{"formula": "amorphous In-Ga-Zn oxide (In:Ga:Zn = 1:1:2)", "case": "In atom (with a share of the trapped electrons; neighbours O at 2.15, 2.24, 2.25 and 2.37 Å; nearest metal Ga at 2.76 Å; 2.87 Å from the defect) at interstitial H (charge -1; as a hydroxyl; nearest metals Zn at 2.4 Å, In at 2.6 Å, In at 2.7 Å, Ga at 2.9 Å and Zn at 2.9 Å)", "xc": "r2SCAN", "remark": "not checked against measurements; a learned potential made the glass; it may ionize in a larger cell; metals trap two of the electrons, and in HSE06 such forms are almost never as stable as charge +1; includes a lasting rearrangement of the glass; without the cell's charged background, about 0.2 eV higher per unit of positive charge; with the core hole its sign may differ", "initial-state In 1s binding energy relative to the average for indium in the defect-free film [eV]": 0.26, "initial-state contribution to the In 1s binding energy shift, referenced to the same atom with no defect present [eV]": 0.21}
{"formula": "amorphous indium zinc oxide with an atomic In:Zn ratio of 2:1", "case": "In atom (neighbours O at 2.12, 2.12, 2.16, 2.17, 2.18 and 2.26 Å; nearest metal In at 3.10 Å), defect-free, quenched sample 4", "xc": "r2SCAN", "remark": "not checked against measurements; a learned potential made the glass", "initial-state In 1s binding energy relative to the average for indium in the defect-free film [eV]": -0.36}
{"formula": "amorphous multicomponent oxide with In, Ga and Zn cations in a mole ratio of 1:3:2", "case": "In atom (bonded to 5 O and 1 H; to 5 O without the defect; 2.29 Å from the defect) at interstitial H (charge -1; as H on metal; nearest metals In at 1.8 Å, In at 2.3 Å, Ga at 2.4 Å, Ga at 2.7 Å and Ga at 3.1 Å)", "xc": "r2SCAN", "remark": "not checked against measurements; a learned potential made the glass; usually not the lowest form at this charge; includes a lasting rearrangement of the glass; without the cell's charged background, about 0.2 eV higher per unit of positive charge; with the core hole its sign may differ", "initial-state In 1s binding energy relative to the average for indium in the defect-free film [eV]": -0.11, "initial-state contribution to the In 1s binding energy shift, referenced to the same atom with no defect present [eV]": -0.26}
{"formula": "amorphous indium zinc oxide with an atomic In:Zn ratio of 5:1", "case": "In atom (neighbours O at 2.10, 2.18, 2.23, 2.27 and 2.37 Å; H at 1.74 Å; nearest metal Zn at 3.14 Å; 1.74 Å from the defect) at interstitial H (charge -1; as H on metal; nearest metals In at 1.7 Å, In at 1.8 Å, In at 2.7 Å, Zn at 3.4 Å and Zn at 3.6 Å)", "xc": "r2SCAN", "remark": "not checked against measurements; a learned potential made the glass; usually not the lowest form at this charge; without the cell's charged background, about 0.2 eV higher per unit of positive charge; with the core hole its sign may differ", "initial-state In 1s binding energy relative to the average for indium in the defect-free film [eV]": 0.24, "initial-state contribution to the In 1s binding energy shift, referenced to the same atom with no defect present [eV]": -0.01}
{"formula": "amorphous indium gallium oxide with an atomic In:Ga ratio of 3:1", "case": "In atom (bonded to 6 O; 3.01 Å from the defect) at an O vacancy with one H 2.3 Å away (charge -1; as H on metal; the missing O was bonded to 4 In; the metals nearest to the vacant site are Ga at 1.6 Å, In at 2.2 Å, In at 2.3 Å, In at 2.6 Å and In at 3.7 Å)", "xc": "r2SCAN", "remark": "not checked against measurements; a learned potential made the glass; it may ionize in a larger cell; metals trap two of the electrons, and in HSE06 such forms are almost never as stable as charge +1; without the cell's charged background, about 0.2 eV higher per unit of positive charge; with the core hole its sign may differ", "initial-state In 1s binding energy relative to the average for indium in the defect-free film [eV]": -0.16, "initial-state contribution to the In 1s binding energy shift, referenced to the same atom with no defect present [eV]": -0.28}
{"formula": "amorphous InGaZnO4 of low density (5.24 g/cm³)", "case": "In atom (bonded to 5 O; 3.12 Å from the defect) at an O vacancy with one H 2.8 Å away (charge -1; as H on metal; the missing O was bonded to 2 Ga and 2 Zn; the metals nearest to the vacant site are Ga at 1.5 Å, Ga at 1.6 Å, Zn at 2.5 Å, Zn at 2.8 Å and Ga at 3.6 Å)", "xc": "r2SCAN", "remark": "not checked against measurements; a learned potential made the glass; metals trap two of the electrons, and in HSE06 such forms are almost never as stable as charge +1; without the cell's charged background, about 0.2 eV higher per unit of positive charge; with the core hole its sign may differ", "initial-state In 1s binding energy relative to the average for indium in the defect-free film [eV]": -0.32, "initial-state contribution to the In 1s binding energy shift, referenced to the same atom with no defect present [eV]": 0.09}
{"formula": "amorphous multicomponent oxide with In, Ga and Zn cations in a mole ratio of 2:1:3", "case": "In atom (bonded to 5 O; 3.68 Å from the defect) at interstitial H (charge -1; as a hydroxyl; nearest metals Zn at 2.5 Å, Zn at 2.5 Å, In at 2.7 Å, Ga at 2.7 Å and Zn at 3.2 Å)", "xc": "r2SCAN", "remark": "not checked against measurements; a learned potential made the glass; it may ionize in a larger cell; metals trap two of the electrons, and in HSE06 such forms are almost never as stable as charge +1; without the cell's charged background, about 0.2 eV higher per unit of positive charge; with the core hole its sign may differ", "initial-state In 1s binding energy relative to the average for indium in the defect-free film [eV]": 0.62, "initial-state contribution to the In 1s binding energy shift, referenced to the same atom with no defect present [eV]": 0.06}
{"formula": "amorphous indium gallium oxide with an atomic In:Ga ratio of 2:1", "case": "In atom (bonded to 6 O; 3.45 Å from the defect) at an O vacancy holding one H (charge +1; as H on metal; the missing O was bonded to 2 In and 1 Ga; nearest metals Ga at 1.9 Å, In at 2.1 Å, In at 2.7 Å, In at 3.3 Å and In at 3.5 Å)", "xc": "r2SCAN", "remark": "not checked against measurements; a learned potential made the glass; without the cell's charged background, about 0.2 eV higher per unit of positive charge; with the core hole its sign may differ", "initial-state In 1s binding energy relative to the average for indium in the defect-free film [eV]": -0.07, "initial-state contribution to the In 1s binding energy shift, referenced to the same atom with no defect present [eV]": 0.02}
{"formula": "amorphous multicomponent oxide with In, Ga and Zn cations in a mole ratio of 5:1:6", "case": "In atom (with a share of the trapped electrons; neighbours O at 2.25, 2.26, 2.34, 2.34 and 2.43 Å; nearest metal Zn at 2.97 Å; 2.41 Å from the defect) at interstitial H (charge -1; as a hydroxyl; nearest metals Zn at 2.4 Å, In at 2.4 Å, Zn at 2.4 Å, In at 2.5 Å and Zn at 2.9 Å)", "xc": "r2SCAN", "remark": "not checked against measurements; a learned potential made the glass; the structure isn't a minimum in HSE06; it may ionize in a larger cell; metals trap two of the electrons, and in HSE06 such forms are almost never as stable as charge +1; without the cell's charged background, about 0.2 eV higher per unit of positive charge; with the core hole its sign may differ", "initial-state In 1s binding energy relative to the average for indium in the defect-free film [eV]": 0.43, "initial-state contribution to the In 1s binding energy shift, referenced to the same atom with no defect present [eV]": 0.12}
{"formula": "amorphous indium gallium oxide with an atomic In:Ga ratio of 1:2", "case": "In atom (neighbours O at 2.08, 2.10, 2.14, 2.17 and 2.34 Å; nearest metal Ga at 2.98 Å; 2.14 Å from the defect) at an O vacancy (charge +2; the missing O was bonded to 2 In and 1 Ga; nearest metals Ga at 2.0 Å, In at 2.1 Å, In at 2.5 Å, In at 3.0 Å and In at 3.2 Å)", "xc": "r2SCAN", "remark": "not checked against measurements; a learned potential made the glass; without the cell's charged background, about 0.2 eV higher per unit of positive charge; with the core hole its sign may differ", "initial-state In 1s binding energy relative to the average for indium in the defect-free film [eV]": 0.69, "initial-state contribution to the In 1s binding energy shift, referenced to the same atom with no defect present [eV]": 0.69}
{"formula": "amorphous multicomponent oxide with In, Ga and Zn cations in a mole ratio of 10:1:1", "case": "In atom (bonded to 6 O; 4.00 Å from the defect) at an O vacancy with one H 3.3 Å away (charge -1; as H on metal; the missing O was bonded to 2 Ga and 1 Zn; the metals nearest to the vacant site are Ga at 1.6 Å, In at 2.0 Å, Ga at 2.2 Å, Zn at 3.3 Å and In at 3.7 Å)", "xc": "r2SCAN", "remark": "not checked against measurements; a learned potential made the glass; it may ionize in a larger cell; metals trap two of the electrons, and in HSE06 such forms are almost never as stable as charge +1; includes a lasting rearrangement of the glass; without the cell's charged background, about 0.2 eV higher per unit of positive charge; with the core hole its sign may differ", "initial-state In 1s binding energy relative to the average for indium in the defect-free film [eV]": 0.19, "initial-state contribution to the In 1s binding energy shift, referenced to the same atom with no defect present [eV]": 0.00}
{"formula": "amorphous In-Ga-Zn oxide (In:Ga:Zn = 3:2:1)", "case": "In atom (bonded to 5 O; 3.95 Å from the defect) at interstitial H (charge +1; as a hydroxyl; nearest metals Zn at 2.4 Å, In at 2.5 Å, Zn at 2.5 Å, Ga at 2.6 Å and Zn at 2.7 Å)", "xc": "r2SCAN", "remark": "not checked against measurements; a learned potential made the glass; without the cell's charged background, about 0.2 eV higher per unit of positive charge; with the core hole its sign may differ", "initial-state In 1s binding energy relative to the average for indium in the defect-free film [eV]": 0.47, "initial-state contribution to the In 1s binding energy shift, referenced to the same atom with no defect present [eV]": 0.04}